Computed values

HfW3C2As2 (space group P3m1)
functional: PBEsol
formation energy from the elements: -0.21 eV/atom

NaLaZrO4 (space group P4/nmm)
functional: r²SCAN
formation energy from the elements: -3.27 eV/atom

orthorhombic Al6 Fe1 Hf1 Os2 Ti2 (space group Imm2)
functional: LAK
remark: doubtful: it includes the strain energy of another functional's geometry
formation energy from the elements: -0.44 eV/atom

monoclinic Be1 Cd1 Se2 (space group Cm)
functional: PBEsol
formation energy from the elements: -0.64 eV/atom

AlSc2In (space group P4/mmm)
functional: PET-OMat-S (machine-learned potential)
formation energy from the elements: -0.42 eV/atom

tetragonal Ca1 Hf1 Ir1 (space group P4/nmm)
functional: rSCAN
remark: doubtful: it includes the strain energy of another functional's geometry
formation energy from the elements: -0.71 eV/atom

monoclinic Ag2 Cd2 Cs2 Se1 Te3 (space group C2)
functional: LDA
remark: doubtful: it includes the strain energy of another functional's geometry
formation energy from the elements: -0.56 eV/atom

trigonal Cd2 Hg3 Mg1 Te6 (space group P3m1)
functional: PBEsol
formation energy from the elements: -0.33 eV/atom

Ti2MoPd (space group P4/mmm)
functional: PBEsol
formation energy from the elements: -0.44 eV/atom

tetragonal Hf3 Sc2 Zn1 (space group P4/mmm)
functional: vdW-DF3-opt2
formation energy from the elements: -0.03 eV/atom

tetragonal Au1 Ba1 Ga3 (space group I4mm)
functional: MS0
formation energy from the elements: -0.62 eV/atom

hexagonal B1 Fe6 Ge2 (space group P-62m)
functional: r²SCAN
formation energy from the elements: -0.10 eV/atom

γ-Ca2SiO4
functional: LDA
formation energy from the elements: -3.51 eV/atom
lab value: formation enthalpy = -539 kcal/mol (γ, single crystal, 298 K)

triclinic As2 Se5 Sn1 (space group P1)
functional: rVV10
formation energy from the elements: -0.10 eV/atom

Ta2Mn2Ir3Rh (space group Fmmm)
functional: PBEsol
formation energy from the elements: -0.48 eV/atom

BaAlSiN3 (space group P21)
functional: HSE06
formation energy from the elements: -1.25 eV/atom